First-principles data

| Formula | Space group | Case | Theory | Remark | Result |
|---|---|---|---|---|---|
| o-hafnium dioxide | Pca2₁ | Ti-on-Hf substitution next to an O interstitial (Ti_Hf–Oᵢ), lowest-energy configuration for each charge state | DD-r²SCAN | not checked against measurements | relaxation volume ΔV_rel of the 0 charge state 3.6 Å³; rate of change of formation energy with (001) in-plane biaxial tensile strain at charge 0 -6 meV/%; strain coefficient of the formation energy for uniaxial stress along [100], tension positive, charge state q = 0 -34 meV/% |
| C | Fd-3m | interstitial Sb, in the lowest form on its migration path | r²SCAN | a rival form or path lies close; this method missed its lab check | relaxation volume ΔV_rel of the 0 charge state 28.8 Å³ |
| wurtzite aluminium nitride | - | C-on-Al substitution (C_Al), lowest-energy configuration for each charge state | DD-r²SCAN | not checked against measurements | relaxation volume ΔV_rel of the 0 charge state -6.3 Å³; rate of change of formation energy with (001) in-plane biaxial tensile strain at charge 0 63 meV/%; dE_f/dε for uniaxial stress ∥ [100] (ε > 0 in tension, q = 0, min. over orientations) -23 meV/%; strain derivative of the defect formation energy for uniaxial stress along [100] (tensile strain positive), charge state 0, maximum over defect orientations 113 meV/% |
| diamond cubic Si | Fd-3m | Zn on Si's site next to interstitial O, in its lowest form at each charge | HSE06 | - | relaxation volume at charge -1, Fermi level at the top of the valence band 13.5 Å³; relaxation volume of the defect with charge -1, electron chemical potential at the CBM 16.4 Å³; min. slope of formation energy vs. (001) biaxial tensile strain across orientational variants of the defect, q = -1, EF = VBM -128 meV/%; upper bound over defect orientations of the formation energy change per unit tensile biaxial strain in the (001) plane, charge -1, Fermi level at VBM -55 meV/%; dE_f/dε for uniaxial stress ∥ [110] (ε > 0 in tension, q = -1, EF = E_VBM, min. over orientations) -117 meV/%; upper limit over orientations of the formation energy vs. tensile strain slope, uniaxial stress along [110], charge -1, Fermi energy at the valence band edge -3 meV/% |
| 3C-carborundum | - | O-on-C substitution next to a vacancy on the C sublattice (O_C–V_C), lowest-energy configuration for each charge state | HSE06 | not checked against measurements | relaxation volume at charge +2, Fermi level at the top of the valence band -2.0 Å³; relaxation volume of the defect with charge +2, electron chemical potential at the CBM -2.8 Å³; min. slope of formation energy vs. (001) biaxial tensile strain across orientational variants of the defect, q = +2, EF = VBM 16 meV/%; upper bound over defect orientations of the formation energy change per unit tensile biaxial strain in the (001) plane, charge +2, Fermi level at VBM 82 meV/%; dE_f/dε for uniaxial stress ∥ [110] (ε > 0 in tension, q = +2, EF = E_VBM, min. over orientations) -130 meV/%; upper limit over orientations of the formation energy vs. tensile strain slope, uniaxial stress along [110], charge +2, Fermi energy at the valence band edge 147 meV/% |
| α-aluminium oxide | R3̄c | Nb-on-Al substitution (Nb_Al), lowest-energy configuration for each charge state | DD-r²SCAN | not checked against measurements | relaxation volume ΔV_rel of the 0 charge state 10.6 Å³ |
| indium gallium zinc oxide | P2/m | vacancy on the Ga sublattice (V_Ga), cation-ordered supercell, global-minimum configuration found per charge state | r²SCAN | not checked against measurements | relaxation volume at charge -3, Fermi level at the top of the valence band 3.2 Å³; relaxation volume of the defect with charge -3, electron chemical potential at the CBM -6.3 Å³; formation energy shift per percent of tensile biaxial (001) strain, q = -3, at EF = EV -248 meV/%; linear coefficient of E_f(ε) for uniaxial stress in the [100] direction, ε > 0 in tension, charge state -3, εF at the VBM -36 meV/% |
| MgO | Fm-3m | Al on Mg's site next to a vacancy of Mg, in the lowest form on its migration path | HSE06 | a rival form or path lies close; not checked against measurements | relaxation volume at charge -1, Fermi level at the top of the valence band -1.2 Å³; relaxation volume of the defect with charge -1, electron chemical potential at the CBM -11.5 Å³ |
| wurtzite gallium(III) nitride | P6₃mc | Pb-on-Ga substitution (Pb_Ga), lowest-energy configuration for each charge state | r²SCAN | not checked against measurements | relaxation volume ΔV_rel of the 0 charge state 14.0 Å³; rate of change of formation energy with (001) in-plane biaxial tensile strain at charge 0 -249 meV/%; strain coefficient of the formation energy for uniaxial stress along [100], tension positive, charge state q = 0 -84 meV/% |
| alpha-quartz silicon dioxide | P3₂21 | Ga-on-Si substitution (Ga_Si), lowest-energy configuration for each charge state | DD-r²SCAN | not checked against measurements | relaxation volume ΔV_rel of the 0 charge state 9.8 Å³ |
| pentatitanium trisilicide | P6₃/mcm | vacancy on the Ti sublattice (V_Ti), Wyckoff multiplicity 4, site symmetry 3.2 | r²SCAN | - | relaxation volume V_rel calculated with a supercell of 144 lattice sites -5.6 Å³ |
| hafnium zirconate | Pc | interstitial Pd atom (Pdᵢ), ordered alloy, at the energy minimum of the migration path | r²SCAN | a rival form or path lies close; not checked against measurements | relaxation volume ΔV_rel of the 0 charge state 15.2 Å³ |
| fluorite-type CoSi2 | Fm-3m | Li on Co's site | r²SCAN | not checked against measurements | Ω_rel 4.0 Å³; formation energy sensitivity to equibiaxial tensile strain in the (001) plane, ∂E_form/∂ε -39 meV/%; ∂E_form/∂ε for [100] uniaxial loading with free lateral relaxation, tensile strain positive -12 meV/% |
| beta-trisilicon tetranitride | P6₃/m | Se-on-N substitution (Se_N), lowest-energy configuration for each charge state | DD-r²SCAN | not checked against measurements | relaxation volume at charge -3, Fermi level at the top of the valence band 4.2 Å³; relaxation volume of the defect with charge -3, electron chemical potential at the CBM -2.6 Å³; formation energy shift per percent of tensile biaxial (001) strain, q = -3, at EF = EV 131 meV/%; dE_f/dε for uniaxial stress ∥ [100] (ε > 0 in tension, q = -3, EF = E_VBM, min. over orientations) -8 meV/%; upper limit over orientations of the formation energy vs. tensile strain slope, uniaxial stress along [100], charge -3, Fermi energy at the valence band edge 80 meV/% |
| bixbyite indium sesquioxide | Ia3̄ | Ta-on-In substitution (Ta_In), lowest-energy configuration for each charge state | HSE06 | not checked against measurements | relaxation volume at charge +2, Fermi level at the top of the valence band -1.9 Å³; relaxation volume of the defect with charge +2, electron chemical potential at the CBM 10.0 Å³; min. slope of formation energy vs. (001) biaxial tensile strain across orientational variants of the defect, q = +2, EF = VBM 16 meV/%; upper bound over defect orientations of the formation energy change per unit tensile biaxial strain in the (001) plane, charge +2, Fermi level at VBM 26 meV/%; dE_f/dε for uniaxial stress ∥ [110] (ε > 0 in tension, q = +2, EF = E_VBM, min. over orientations) 6 meV/%; upper limit over orientations of the formation energy vs. tensile strain slope, uniaxial stress along [110], charge +2, Fermi energy at the valence band edge 9 meV/% |
| tantalum mononitride | P6̄m2 | carbon trapped by the tantalum vacancy, 1-fold N-coordinated C, matrix N moved away from the lattice positions | r²SCAN | rough, from a coarse k-mesh | Ω_rel 0.0 Å³ |
| Al3Ti | I4/mmm | Ti on Al's site, site of multiplicity 4 and symmetry -4m2, D022 structure | r²SCAN | - | relaxation volume V_rel calculated with a supercell of 108 lattice sites 3.8 Å³; Q_Bader(Ti), antisite 0.82 e |
| beta-gallia | - | Co-on-Ga substitution (Co_Ga), lowest-energy configuration for each charge state | DD-r²SCAN | not checked against measurements | relaxation volume at charge -1, Fermi level at the top of the valence band 4.0 Å³; relaxation volume of the defect with charge -1, electron chemical potential at the CBM -3.2 Å³ |
| m-zirconium oxide | - | Li-on-Zr substitution (Li_Zr), lowest-energy configuration for each charge state | DD-r²SCAN | not checked against measurements | relaxation volume at charge -1, Fermi level at the top of the valence band 3.3 Å³; relaxation volume of the defect with charge -1, electron chemical potential at the CBM 3.0 Å³; formation energy shift per percent of tensile biaxial (001) strain, q = -1, at EF = EV -2 meV/%; linear coefficient of E_f(ε) for uniaxial stress in the [100] direction, ε > 0 in tension, charge state -1, εF at the VBM -105 meV/% |
| Pt₂Al₃ intermetallic | P3̄m1 | Pt-on-Al antisite (Pt_Al), Wyckoff multiplicity 1, site symmetry -3m. | r²SCAN | - | relaxation volume V_rel calculated with a supercell of 135 lattice sites 4.0 Å³; Q_Bader(Pt), antisite -0.88 e |